Computed values

Q: What does r2SCAN give for tetragonal Ta₃Au₂ (space group I4/mmm, No. 139)?
A: The V/N is 18 Å^3/atom.

Q: What does PET-OMat-S (machine-learned potential) give for tetragonal MgGa₂SiN₄ (space group I4̄2m, No. 121) (P = 3 GPa)?
A: The V/N is 11 Å^3/atom.

Task: estimate the PBEsol result for monoclinic RhCuTe₄ (space group P2/m, No. 10).
Answer: V/N 24 Å^3/atom

Q: What does vdW-DF2 give for monoclinic ScAl₃N₄ (space group Pm, No. 6)?
A: The V/N is 12 Å^3/atom.

Task: estimate the EAM (force field) result for tetragonal Ti₈Ni₂AgPd (space group I4/mmm, No. 139).
Answer: V/N 16 Å^3/atom

Q: What does HSE06 give for cubic CaMgAgY (space group F4̄3m, No. 216) (+2.4% [110] uniaxial strain)?
A: The V/N is 27 Å^3/atom.

Task: estimate the PET-OMAD-S (machine-learned potential) result for tetragonal cadmium diarsenide (CdAs₂) (space group I4₁22, No. 98) (-1.6% [001] uniaxial strain).
Answer: V/N 25 Å^3/atom

Q: What does PBEsol give for wolframite-type nickel molybdate (remark: not the ground state)?
A: The V/N is 10 Å^3/atom.

Task: estimate the r²SCAN+D3(BJ) result for monoclinic YInGe₂O₇ (space group C2, No. 5).
Answer: V/N 13 Å^3/atom

Task: estimate the MACE-MPA-0 (machine-learned potential) result for tetragonal Zr₂PdCu₃In₂ (space group P4̄m2, No. 115).
Answer: V/N 17 Å^3/atom

Q: What does PBEsol give for tetragonal MgCdGe₂P₄ (space group I4̄, No. 82)?
A: The V/N is 22 Å^3/atom.

Q: What does PBEsol give for BaMgO2 (space group Cmcm)?
A: The V/N is 15 Å^3/atom.

Task: estimate the LDA result for Ru2PdAl3 (space group Cmmm).
Answer: V/N 13 Å^3/atom

Task: estimate the SevenNet-l3i5 (machine-learned potential) result for tetragonal Cd₄SSe₂Te (space group P4/mmm, No. 123).
Answer: V/N 24 Å^3/atom

Q: What does BEEF-vdW give for tetragonal SrMo₂Si₂C (space group P4/mmm, No. 123)?
A: The V/N is 17 Å^3/atom.

Q: What does rVV10 give for RhInBr6 (space group C2)?
A: The V/N is 29 Å^3/atom.